DFT results

Q: What does RPBE give for the D023 Al3Zr(114) / 7 atomic planes of Ta-terminated rock-salt TaN(111) / D023 Al3Zr(114) junction (written from the bottom layer up, lattice-matched with 1:7:1 surface cells, strains up to 3.5%, close-packed rows misoriented by 26° at the lower interface and 26° at the upper, upper lead in the same crystal orientation as the lower) (remark: the same calculation in r2SCAN missed its lab check; an idealized interface)?
A: The work of adhesion between the TaN and the upper Al3Zr is 3.23 J m⁻².

Task: estimate the r²SCAN result for the coincidence interface of Si-terminated CoSi2(111) with Ta-terminated WC-type TaN(0001) (matched at 7:12 surface cells, rotated by 10.9°, TaN strained by -2.2% and -2.2%) (remark: this method missed its lab check; an idealized interface).
Answer: work of adhesion, Wad 3.88 J m⁻²

Q: What does GGA-PBEsol give for the bcc Mo(110) / B20 RhSi(001) junction (listed from the bottom up, matched at 6:2 surface cells, strained by up to 2.5%, each crystal's close-packed rows turned from the last one's by 13°) (remark: the same calculation in r2SCAN missed its lab check; an idealized interface)?
A: The work of adhesion between bottom Mo and top RhSi is 3.81 J m⁻².

Task: estimate the GGA-PBEsol result for an hcp Ru(0001) – CsCl-type RuAl(110) heterointerface (listed bottom to top, 15:8 surface-cell match, strain ≤ 2%, close-packed rows parallel) (remark: the same calculation in r2SCAN missed its lab check; an idealized interface).
Answer: work of adhesion between bottom Ru and top RuAl 4.97 J m⁻²

Task: estimate the GGA-PBEsol result for an hcp Ru(0001) – CsCl-type OsSi(110) heterointerface (listed bottom to top, 15:8 surface-cell match, strain ≤ 1.2%, close-packed rows parallel) (remark: the same calculation in r2SCAN missed its lab check; an idealized interface).
Answer: work of adhesion between bottom Ru and top OsSi 4.61 J m⁻²

Task: estimate the RPBE result for the (110)_bcc//(111)_fcc Mo/Ir interphase boundary (min. energy of 3 small samples, bottom → top, 14:15 in-plane cells, strain ε_max = 1.1%, twist θ = 11° between close-packed rows, ~50 at.% randomly swapped between the two interface planes) (remark: the same calculation in r2SCAN missed its lab check; the mixing is imposed, and needn't be stable).
Answer: work of adhesion between Mo (bottom) and Ir (top), including the demixing energy 5.00 J m⁻²

Q: What does RPBE give for the hcp Ru(0001) / C11b WSi2(110) junction (listed bottom to top, 3:1 surface-cell match, strain ≤ 2%, close-packed rows parallel) (remark: the same calculation in r2SCAN missed its lab check; an idealized interface)?
A: The work of adhesion between bottom Ru and top WSi2 is 4.27 J m⁻².

Task: estimate the GGA-PBEsol result for the fcc Cu(111) / Mo-terminated A15 Mo3Si(001) junction (lower crystal first, 17:4 ratio of surface cells, max. strain 1.9%, 7° between close-packed directions of adjacent crystals) (remark: the same calculation in r2SCAN missed its lab check; an idealized interface; a lower structure may exist).
Answer: work of adhesion between bottom Cu and top Mo3Si 3.83 J m⁻²

Q: What does GGA-PBEsol give for the fcc Cu(111) / 4 atomic planes of CsCl-type RuAl(110) / fcc Cu(111) junction (lowest layer first, 2D unit cells matched 18:8:18, largest strain 1.6%, close-packed atomic rows parallel, two aligned leads) (remark: the same calculation in r2SCAN missed its lab check; an idealized interface)?
A: The interfacial adhesion energy of the top Cu on RuAl is 3.33 J m⁻².

Q: What does r²SCAN give for the contact between the (111) face of face-centered cubic copper and the (0001) face of VSi2 in the C40 structure (listed bottom to top, 3:1 surface-cell match, strain ≤ 1.7%, close-packed rows parallel) (remark: this method missed its lab check; an idealized interface)?
A: The work of adhesion between bottom Cu and top VSi2 is 2.70 J m⁻².

Q: What does GGA-PBEsol give for the Si-terminated fluorite CoSi2(111) / 4 atomic planes of hcp Ru(0001) / Si-terminated fluorite CoSi2(111) junction (written from the bottom layer up, lattice-matched with 7:13:7 surface cells, strains up to 1.3%, close-packed rows misoriented by 5° at the lower interface and 5° at the upper, upper lead in the same crystal orientation as the lower) (remark: the same calculation in r2SCAN missed its lab check; an idealized interface)?
A: The work of adhesion (W_adh) of the upper CoSi2 to the Ru interlayer is 4.13 J m⁻².

Q: What does GGA-PBEsol give for the hcp Ru(0001) / L12 Al3Sc(111) junction (listed from the bottom up, matched at 13:3 surface cells, strained by up to 1.3%, each crystal's close-packed rows turned from the last one's by 16°) (remark: the same calculation in r2SCAN missed its lab check; an idealized interface)?
A: The work of adhesion between bottom Ru and top Al3Sc is 4.07 J m⁻².

Task: estimate the r2SCAN+rVV10 result for the bcc Mo(110) / one sheet of graphene / fcc Cu(111) junction (listed from the bottom up, matched at 7:9:9 surface cells, strained by up to 2.4%, each crystal's close-packed rows turned from the last one's by 6° then 0°, taking the sheet's zigzag rows) (remark: the same calculation in r2SCAN missed its lab check; an idealized interface).
Answer: work of adhesion (between the lower Mo and the graphene) 1.46 J/m² and work of adhesion (between the graphene and the upper Cu) 0.69 J/m²

Q: What does GGA-PBEsol give for the coincidence interface of tetragonal MoSi2(110) with β-Si3N4(0001) (3:1 heterointerface supercell, azimuthal angle 29.9°, misfit strain of 3.1% and 2.8% accommodated in Si3N4) (remark: the same calculation in r2SCAN missed its lab check; an idealized interface; a lower structure may exist)?
A: The work of adhesion, Wad is 2.46 J m⁻² and the work of separation with each face keeping its interfacial atoms is 2.46 J m⁻².

Q: What does r²SCAN give for 3 atomic planes of Ta-terminated cubic (rock-salt) TaN(111) sandwiched between two bcc W(110) electrodes (bottom/middle/top, surface cell ratio 6:5:6, ε_max = 1.3%, in-plane rotation of close-packed rows between adjacent crystals 19° (lower interface), 19° (upper interface)) (remark: this method missed its lab check; an idealized interface)?
A: The interfacial adhesion energy of the top W on TaN is 5.53 J m⁻².

Task: estimate the GGA-PBEsol result for the Ti-terminated rock-salt TiN(111) / C54 TiSi2(001) junction (listed from the bottom up, matched at 7:3 surface cells, strained by up to 2.3%, each crystal's close-packed rows turned from the last one's by 18°, with a the shortest axis and c the longest) (remark: the same calculation in r2SCAN missed its lab check; an idealized interface).
Answer: work of adhesion between TiN (bottom) and TiSi2 (top) 4.01 J m⁻²

Task: estimate the r²SCAN result for the Mo2N (fcc metal with ordered N in half of its octahedral holes)(001) / bcc Mo(110) junction (lower crystal first, 3:8 ratio of surface cells, max. strain 2.4%, 8° between close-packed directions of adjacent crystals) (remark: this method missed its lab check; an idealized interface; it has moments that may be an artifact).
Answer: W_adh for Mo2N (bottom)/Mo (top) 3.71 J m⁻²

Q: What does r²SCAN give for the bcc Mo(110) / Al3-terminated C15 Al2Ca(111) junction (listed bottom to top, 12:3 surface-cell match, strain ≤ 2.6%, close-packed rows parallel) (remark: this method missed its lab check; an idealized interface)?
A: The work of adhesion between bottom Mo and top Al2Ca is 3.71 J m⁻².

Task: estimate the RPBE result for the interface in the body-centred cubic W(110)/CsCl-type IrAl(110) stack (listed bottom to top, 4:2 surface-cell match, strain ≤ 2.9%, close-packed rows parallel) (remark: the same calculation in r2SCAN missed its lab check; an idealized interface).
Answer: work of adhesion between bottom W and top IrAl 4.35 J m⁻²

Task: estimate the RPBE result for the Ti(0001)/Al(111) interface (hcp/fcc) (stack given from the bottom up, maximum strain 2%, parallel close-packed rows) (remark: the same calculation in r2SCAN missed its lab check; an idealized interface).
Answer: work of adhesion of Al on Ti 3.19 J m⁻²

Q: What does GGA-PBEsol give for the fcc Ir(111) / 1 atomic plane of hcp Ru(0001) / fcc Ir(111) junction (listed from the bottom up, strained by up to 0.4%, close-packed rows parallel, the two leads twinned) (remark: the same calculation in r2SCAN missed its lab check; an idealized interface)?
A: The work of adhesion Wad at the Ru/upper Ir interface is 6.07 J m⁻².

Task: estimate the r²SCAN result for fcc-Rh(111)/hcp-Ti(0001)/fcc-Rh(111) with a 7-atomic-layer Ti film (bottom-to-top order, 16:13:16 commensurate interface supercell (surface cells per layer), max. strain 1%, layer-to-layer twist of close-packed rows 14°, then 14°, top electrode twinned with respect to the bottom one) (remark: this method missed its lab check; an idealized interface).
Answer: work of adhesion Wad at the Ti/upper Rh interface 5.46 J m⁻²

Task: estimate the GGA-PBEsol result for the fcc Ir(111)/N-terminated NaCl-type TiN(111) (15 atomic layers)/fcc Ir(111) stack (bottom-to-top order, 16:13:16 commensurate interface supercell (surface cells per layer), max. strain 0.5%, layer-to-layer twist of close-packed rows 14°, then 14°, top electrode twinned with respect to the bottom one) (remark: the same calculation in r2SCAN missed its lab check; an idealized interface; a lower structure may exist).
Answer: Wad of the Ir(bottom)/TiN interface 2.24 J m⁻² and interfacial adhesion energy of the top Ir on TiN 2.21 J m⁻²

Task: estimate the r²SCAN result for the bcc Mo(110) / 3 atomic planes of Ta-terminated rock-salt TaN(111) / hcp Ru(0001) junction (bottom/middle/top, surface cell ratio 10:9:12, ε_max = 2.5%, in-plane rotation of close-packed rows between adjacent crystals 0° (lower interface), 29° (upper interface)) (remark: this method missed its lab check; an idealized interface).
Answer: Wad of the Mo(bottom)/TaN interface 5.89 J m⁻² and interfacial adhesion energy of the top Ru on TaN 5.81 J m⁻²

Q: What does r²SCAN give for the C11b MoSi2(110) / 7 atomic planes of N-terminated rock-salt TaN(111) / C11b MoSi2(110) junction (listed from the bottom up, matched at 3:7:3 surface cells, strained by up to 3.3%, each crystal's close-packed rows turned from the last one's by 19° then 19°) (remark: this method missed its lab check; an idealized interface)?
A: The work of adhesion between the TaN and the upper MoSi2 is 1.10 J m⁻².

Q: What does GGA-PBEsol give for the bcc W(110) / FeB-type TiSi(010) junction (lower crystal first, 9:2 ratio of surface cells, max. strain 2.5%, 4° between close-packed directions of adjacent crystals) (remark: the same calculation in r2SCAN missed its lab check; an idealized interface)?
A: The work of adhesion between bottom W and top TiSi is 4.32 J m⁻².

Q: What does r²SCAN give for the hcp Ru(0001) / Pd3Si-terminated Fe2P-type Pd2Si(0001) junction (lower crystal first, 16:3 ratio of surface cells, max. strain 1.8%, 21° between close-packed directions of adjacent crystals) (remark: this method missed its lab check; an idealized interface)?
A: The work of adhesion between bottom Ru and top Pd2Si is 3.26 J m⁻².

Q: What does GGA-PBEsol give for the hcp Ru(0001) / 4 atomic planes of hcp Re(0001) / hcp Ru(0001) junction (stack given from the bottom up, maximum strain 1.3%, parallel close-packed rows) (remark: the same calculation in r2SCAN missed its lab check; an idealized interface)?
A: The work of adhesion Wad at the Re/upper Ru interface is 6.33 J m⁻².

Q: What does r²SCAN give for the fcc Cu(111)/Ta-terminated NaCl-type TaN(111) (11 atomic layers)/fcc Cu(111) stack (written from the bottom layer up, lattice-matched with 13:9:13 surface cells, strains up to 1.5%, close-packed rows misoriented by 14° at the lower interface and 14° at the upper, upper lead in the same crystal orientation as the lower) (remark: this method missed its lab check; an idealized interface; a lower structure may exist)?
A: The interfacial adhesion energy of the top Cu on TaN is 4.03 J m⁻².

Q: What does RPBE give for the fcc Rh(111) / fcc Ir(111) interface (the lowest in energy of 3 small samples, listed from the bottom up, strained by up to 0.6%, close-packed rows parallel, with about 50% of the atoms exchanged at random between the two interfacial planes) (remark: the same calculation in r2SCAN missed its lab check; the mixing is imposed, and needn't be stable)?
A: The work of adhesion between Rh (bottom) and Ir (top), including the demixing energy is 4.05 J m⁻².

Task: estimate the RPBE result for the bcc Mo(110)/hcp Ru(0001) (2 ML)/bcc Mo(110) junction (bottom/middle/top, surface cell ratio 14:15:14, ε_max = 1.8%, in-plane rotation of close-packed rows between adjacent crystals 11° (lower interface), 11° (upper interface)) (remark: the same calculation in r2SCAN missed its lab check; an idealized interface; a layer is distorted or partly rebuilt).
Answer: work of adhesion Wad at the Ru/upper Mo interface 4.63 J m⁻²

Q: What does GGA-PBEsol give for the coincidence interface of Ir(111) with bcc Ta(110) (CSL-type match of 6:5 surface cells, in-plane rotation 19.5°, Ta strain 0.8% and -1.3%) (remark: the same calculation in r2SCAN missed its lab check; an idealized interface)?
A: The work of adhesion, Wad is 5.75 J m⁻².